{"compound": "MgSrBaP2", "space_group": "Cm, No. 8", "method": "DFT (PBEsol)", "reciprocal of the direction-averaged inverse hole effective mass [m0]": 0.504, "Hill shear modulus [GPa]": 26.59, "Hill-averaged Young's modulus [GPa]": 66.37, "highest Γ-point phonon frequency of the simulation cell [1/cm]": 313.7, "enthalpy of mixing ΔH_mix from the Cmc21 end members Ba2MgP2 and Sr2MgP2 [meV atom⁻¹]": 8.546, "Poisson's ratio (Voigt–Reuss–Hill average)": 0.248}
{"compound": "Y4Te3Se3S", "space_group": "C2, No. 5", "method": "TM", "remark": "doubtful", "reciprocal of the direction-averaged inverse hole effective mass [m0]": 0.653}
{"compound": "Ga2Zn2CaN4", "space_group": "Cm, No. 8", "method": "LMBJ", "remark": "doubtful", "reciprocal of the direction-averaged inverse hole effective mass [m0]": 0.774}
{"compound": "Cd4BeSeTe4", "space_group": "I-4m2", "method": "DFT (PBEsol)", "reciprocal of the direction-averaged inverse hole effective mass [m0]": 0.181, "Hill shear modulus [GPa]": 16.73, "Hill-averaged Young's modulus [GPa]": 44.81, "elastic stiffness coefficient c11 [GPa]": 71.77, "elastic stiffness coefficient c12 [GPa]": 26.07}
{"compound": "Ca2ScO3Cl", "space_group": "P4/nmm", "method": "LMBJ", "reciprocal of the direction-averaged inverse hole effective mass [m0]": 1.832}
{"compound": "AgRhS2", "space_group": "R-3m", "method": "r2SCAN meta-GGA", "reciprocal of the direction-averaged inverse hole effective mass [m0]": 0.923}
{"compound": "Ga4PAs2Sb", "space_group": "I-42m, No. 121", "method": "DFT (PBEsol)", "reciprocal of the direction-averaged inverse hole effective mass [m0]": 0.086, "Hill shear modulus [GPa]": 41.78, "Hill-averaged Young's modulus [GPa]": 103.9, "elastic stiffness coefficient c11 [GPa]": 106.8, "elastic stiffness coefficient c12 [GPa]": 47.45}
{"compound": "zinc metasilicate", "space_group": "C2/m, No. 12", "method": "DFT-LDA", "remark": "doubtful", "reciprocal of the direction-averaged inverse hole effective mass [m0]": 2.005}
{"compound": "AlGa3N2P2", "space_group": "Cmm2, No. 35", "method": "MGGAC", "remark": "doubtful: the gap is so narrow that the bands may be inverted", "reciprocal of the direction-averaged inverse hole effective mass [m0]": 0.406}
{"compound": "AlGa4N5", "space_group": "R3m, No. 160", "method": "DFT (PBEsol)", "reciprocal of the direction-averaged inverse hole effective mass [m0]": 0.451, "Hill shear modulus [GPa]": 107.9, "Hill-averaged Young's modulus [GPa]": 272.3, "elastic stiffness coefficient c11 [GPa]": 368.4, "elastic stiffness coefficient c12 [GPa]": 118.3}
{"compound": "TiAg3NaS4", "space_group": "P-43m, No. 215", "method": "MVS", "reciprocal of the direction-averaged inverse hole effective mass [m0]": 0.763}
{"compound": "GaNaSiO4", "space_group": "I-4, No. 82", "method": "MS0", "remark": "doubtful", "reciprocal of the direction-averaged inverse hole effective mass [m0]": 3.139}